{"compound": "B/P co-doped amorphous silica (3 B and 2 P per 14 Si, Si₂₈B₆P₄O₇₅ supercell)", "system": "reaction B-O + HBr → B-Br + H-O of one molecule with one B-O bond, one typical site, d(B–O) = 1.35 Å, ∠B–O–Si = 142°, attacked B coordination 3 O, leaving O coordination 1 B + 1 Si", "method": "r2SCAN+rVV10", "remark": "barely checked against measurements; the glass is a bond-switching model; probably about 0.2 eV too low, to judge by coupled cluster on molecules; the highest of 2 saddles", "transition state energy ETS (referenced to the free gas and pristine glass) [eV]": 1.51, "activation barrier ΔE‡ referenced to the molecule's most stable precursor state at the bond [eV]": 1.59}
{"compound": "an extra Ge atom in amorphous Ta50N32O18", "system": "relaxed from the largest voids, mean over sites", "method": "r²SCAN", "remark": "a learned potential made the glass", "Bader charge of Ge at rest [e]": -0.28, "volume enclosed by the zero-flux surfaces around Ge at its equilibrium site [Å3]": 19.5, "Ge magnetic moment at the energy minimum [μB]": 0, "nearest-neighbor distance of Ge in the relaxed structure [Å]": 2.32}
{"compound": "prereaction complex for gas-phase formation of Mo(PH₂)Cl₄ and HCl from MoCl₅ and PH₃ by protonolysis", "system": "doublet spin state", "method": "ωB97X-D3(BJ)", "Mo–Cl distance (bond broken in the reaction) [Å]": 2.30, "Mo-Cl Mayer bond order (bond broken by the reaction)": 1.07, "H–P distance (bond broken in the reaction) [Å]": 1.40, "H-P Mayer bond order (bond broken by the reaction)": 0.95, "separation of the molybdenum and phosphorus atoms between which the reaction forms a bond [Å]": 2.53, "Mayer bond order for the molybdenum–phosphorus bond established in the course of the reaction": 0.70}
{"compound": "Q³ α-cristobalite SiO₂(101) surface (4.9 SiOH nm⁻²)", "system": "band of the O-H stretch of weakly hydrogen-bonded OH bonded to Hf (one mode per cell) at the reacting site after the step O-Hf(C5H5)(NMe2)(OH)* + H2O → O-Hf(C5H5)(OH)2* + HNMe2 (earlier: HfCp(NMe2)3 binds at O-H and loses NMe2 as HNMe2, then H2O replaces the grafted group's NMe2 with OH, releasing HNMe2), 1.6 nm² surface cell", "method": "GGA-PBEsol", "remark": "not checked against measurements; the product may have lower forms", "infrared intensity per cell for polarization perpendicular to the surface [km/mol]": 47}
{"compound": "a-InGaZnO (In:Ga:Zn = 1:3:6)", "system": "Zn atom (bonded to 4 O; 3.47 Å from the defect) at an O vacancy holding one H (charge -1; as H on metal; the missing O was bonded to 1 Ga and 3 Zn; nearest metals Zn at 1.5 Å, Ga at 1.7 Å, Zn at 2.0 Å, Zn at 2.3 Å and Ga at 3.4 Å)", "method": "HSE06 on r2SCAN geometries", "remark": "such values missed their lab check; a learned potential made the glass; metals trap two of the electrons, and in HSE06 such forms are almost never as stable as charge +1", "⁶⁷Zn C_Q [MHz]": 16.2}
{"compound": "dicobalt hexacarbonyl tert-butylacetylene adsorbed on bare Si0.5Ge0.5(100), with buckled dimers (p(2×2))", "system": "associative (non-dissociative) adsorption at 0.41 nm⁻²", "method": "r2SCAN+rVV10", "remark": "partly dissociated, with a bond stretched by over 18%; one random arrangement of the alloy", "closest bonding distance of adsorbate Co to surface Ge [Å]": 2.43, "closest bonding distance of adsorbate C to surface Si [Å]": 1.92, "maximum change in Co–Co bond length upon adsorption [Å]": 1.311, "largest Δd(Co-C) on adsorption [Å]": 1.279, "maximum change in C–C bond length upon adsorption [Å]": 0.062}
{"compound": "HfZrO4", "space_group": "Pc", "system": "Sc on Hf's site next to Si on Hf's site, polar orthorhombic phase, Hf and Zr in alternate (001) planes, charge 0, spin 1/2, about C1 symmetry, nucleus: Zr with 7 O at 2.04 to 2.34 Å, 3.53 Å from the atom with the most spin", "method": "r2SCAN on HSE06 geometries", "remark": "a lower, rearranged state exists", "quadrupole interaction constant eQV_zz/h for zirconium-91 [MHz]": -32.8, "atomic spin population (Voronoi partitioning) [electrons]": -0.002}
{"compound": "Ir", "space_group": "Fm-3m", "system": "Si-O pair (Si on Ir's site and O off-centre on a vacant Ir site), 108-site supercell, 4.53 Å apart, on lattice sites 3.85 Å apart, sharing no host neighbours, O beside 3 Ir", "method": "r²SCAN", "d_min(O-Ir) [Å]": 2.00, "offset Δr(O) from the lattice site [Å]": 1.11}
{"compound": "Si diffusion along the Σ11 (113)[1-10] symmetric tilt grain boundary in bcc Mo", "method": "GGA-PBEsol", "remark": "the same calculation in r2SCAN missed its lab check", "ΔE for moving the solute from its most stable bulk Mo site to the segregation site (negative = downhill) [eV]": -1.24}
{"compound": "CuAu-type In₀.₅Ga₀.₅As", "system": "S dopant on an As site complexed with a Ga vacancy defect, atomically ordered alloy, global-minimum geometry for each charge state q", "method": "DD-r2SCAN", "remark": "not checked against measurements", "relaxation volume in charge state -1 with the Fermi level at the valence band maximum [Å3]": -13.7, "relaxation volume ΔV_rel of the -1 charge state, Fermi energy at the conduction band edge [Å3]": -29.6, "∂E^f/∂ε_biax, (001) plane, tensile ε > 0, q = -1, EF = VBM [meV/%]": 40, "formation energy change per unit tensile strain under uniaxial stress along [100] (tetragonal axes), lowest value over orientations, q = -1, EF at the valence band maximum [meV/%]": 14, "maximum strain derivative of the defect formation energy over orientations, uniaxial tension along [100] of the tetragonal cell, charge state -1, Fermi level at the VBM [meV/%]": 26}
{"compound": "conversion of H₂O* and O* into 2 OH* on Ti₅Si₃(0001) terminated by both silicon and titanium", "method": "harmonic transition-state theory on RPBE//rev-vdW-DF2", "remark": "the program warned about an electronic state; an adsorbed atom has sunk below the surface; the barrier may be too low, as DFT didn't follow the whole path", "log10 of the forward rate coefficient in s⁻¹ per surface site at 200 °C, for unit coverages of the reactants": 6.4, "log10 of the forward rate coefficient in s⁻¹ per surface site at 300 °C, for unit coverages of the reactants": 7.4, "log10 of the forward rate coefficient in s⁻¹ per surface site at 400 °C, for unit coverages of the reactants": 8.1}
{"compound": "single Hf atom adsorbed at an A-type, square-microfaceted step of Pt(111)", "method": "transition-state theory on r2SCAN+rVV10 with PBEsol's prefactor", "remark": "this method missed its lab check on barriers; the adatom is metastable, as it's lower once it enters or rearranges the surface; the slab's magnetism may be an artefact", "Γ_hop per path on the terrace at 25 °C [s⁻¹]": 8.6e+09, "Γ_hop per path on the terrace at 100 °C [s⁻¹]": 2.7e+10, "Γ_hop per path on the terrace at 250 °C [s⁻¹]": 9.6e+10}
{"compound": "Ca- and Ta-codoped o-ZrO₂ (Pca2₁), Ca at 6.25% and Ta at 12.5% of the cation sublattice", "system": "fully relaxed at zero stress, one Zr₂₆Ta₄Ca₂O₆₄ special quasirandom structure, uniform switching path that exchanges the polar and spacer layers", "method": "r2SCAN+rVV10", "remark": "this method missed its lab check; the saddle didn't fully converge; another path to the same state is lower; real films switch at far lower fields", "intrinsic coercive field from the maximum slope of the switching path, forward [MV/cm]": 8.2, "Ec,int from the path's maximum slope, backward direction [MV/cm]": 10.0}
{"compound": "a-HfO₂ functionalized with OH at 6.7 groups/nm²", "system": "surface O atom (bonded to H and Hf, and to Hf of the adsorbate; accepting an H bond from O; 2.1 Å below the adsorbate-free surface's top heavy atom) beside the adsorbed product of the step O-Hf(NMe2)3* + H2O → O-Hf(NMe2)2(OH)* + HNMe2 (earlier: Hf(NMe2)4 binds at O-H and loses NMe2 as HNMe2), 0.84 nm⁻² coverage", "method": "r2SCAN ΔSCF on r2SCAN+rVV10 geometries", "remark": "its lab check passed, but had no case like this; one small patch, and a learned potential made the glass; the product may have lower forms", "O 1s BE (vs. E_vac of the adsorbate-free surface, one-point calibration to experiment) [eV]": 536.21, "O 1s binding energy shift relative to the substrate peak [eV]": 1.86, "initial-state contribution to the substrate-referenced oxygen 1s binding-energy shift [eV]": 0.96, "final-state (screening) contribution to the O 1s binding energy shift from the substrate line [eV]": 0.90}
{"compound": "α-Al2O3", "space_group": "R-3c", "system": "Ga on Al's site next to interstitial O, charge -1, spin 1/2, about C1 symmetry, nucleus: O with 3 Al at 1.85 to 1.98 Å and 1 O at 1.86 Å, part of the defect and with the most spin", "method": "HSE", "remark": "this charge is never the stable one", "isotropic ¹⁷O HFCC [MHz]": -59.0, "¹⁷O dipolar hyperfine coupling T (A∥ = a_iso + 2T) [MHz]": -86.7, "¹⁷O quadrupole coupling constant [MHz]": -6.03, "EFG asymmetry parameter η": 0.53, "atomic spin population (Voronoi partitioning) [electrons]": 0.485, "PAW-sphere s spin population of the atom [electrons]": 0.010}
{"compound": "amorphous InGaO_x (In/Ga = 2/1)", "system": "O atom (bonded to 3 In; to 4 In without the defect; 2.51 Å from the defect) at an O vacancy holding one H (charge -1; as H on metal; the missing O was bonded to 2 In and 1 Ga; nearest metals Ga at 1.8 Å, In at 2.0 Å, In at 2.4 Å, In at 3.4 Å and In at 3.5 Å)", "method": "HSE06 on r2SCAN geometries", "remark": "such values missed their lab check; a learned potential made the glass; it may ionize in a larger cell; metals trap two of the electrons, and in HSE06 such forms are almost never as stable as charge +1; includes a lasting rearrangement of the glass", "C_Q(¹⁷O) [MHz]": 5.46}